Simulation summary

Task: estimate the RPBE + harmonic transition-state theory on rescaled r2SCAN geometries and vibrations result for P migration by the interstitial mechanism in IrO2 (P42/mnm) (in the fastest direction, along [001], under 1 bar each of PH3 and H2, as if the solution stayed dilute and no compound formed) (remark: not checked against measurements; one saddle of the network is mostly a move of host atoms, with an assumed prefactor; reaching this path from the most stable site may cost more).
Answer: log10 P (permeability in atoms/m/s, T = 100 °C) -33.1, log10 P (permeability in atoms/m/s, T = 400 °C) -8.2 and log10 P (permeability in atoms/m/s, T = 800 °C) 3.4

Task: estimate the binary-encounter-Bethe (BEB) theory on G0W0 levels//ωB97X-D3(BJ) result for gaseous SiCl2(thf) (name: dichloro(tetrahydrofuran)silicon) (remark: not checked against measurements).
Answer: total electron-impact ionization cross section at 10 eV 0.401 Å², total electron-impact ionization cross section at 12 eV 1.26 Å², total electron-impact ionization cross section at 15 eV 3.94 Å², total electron-impact ionization cross section at 20 eV 9.00 Å², total electron-impact ionization cross section at 30 eV 16.2 Å² and total electron-impact ionization cross section at 50 eV 21.9 Å²